Computed values

| Formula | Space group | System | Functional | Remark | Result |
|---|---|---|---|---|---|
| the aqueous cleavage of the Si-O bond of SiF3-OB(OH)2 (a cluster model of borosilicate glass) by water (helped by H3PO4) | - | 3 further explicit waters, etchant at 1 mol/L, associative path | ωB97M-V/SMD//B3LYP-D4 | this method missed its lab check | complexation free energy at 25 °C (reactant complex minus separated reactants) 19.7 kJ/mol; ΔG of TS1 for Si-O bond formation at 25 °C with respect to the separate reactants 29.9 kJ/mol; Gibbs free energy of the first intermediate (adduct) relative to the separated reactants at 25 °C 19.7 kJ/mol; Gibbs free energy of the second intermediate (adduct) relative to the separated reactants at 25 °C 9.6 kJ/mol; ΔG(INT3, adduct) vs. separated reactants at 25 °C 41.2 kJ/mol; Gibbs free energy of the fourth transition state (Si-O bond cleavage) relative to the separated reactants at 25 °C 43.1 kJ/mol |
| beta-gallium sesquioxide | C2/m, #12 | tin–vacancy complex (Sn(Ga)–Va(O)), lowest-energy structure taken separately for each charge | DD-r²SCAN | not checked against measurements | defect relaxation volume in charge state +1 at EF = E_VBM 1.9 Å³; defect relaxation volume in charge state +1 at EF = E_CBM 9.1 Å³; rate of change of the formation energy with equibiaxial tensile strain in (001), charge +1, Fermi level at the top of the valence band -51 meV/%; slope of defect formation energy vs. tensile strain, uniaxial stress along [100], charge +1, Fermi level at the valence band edge 19 meV/% |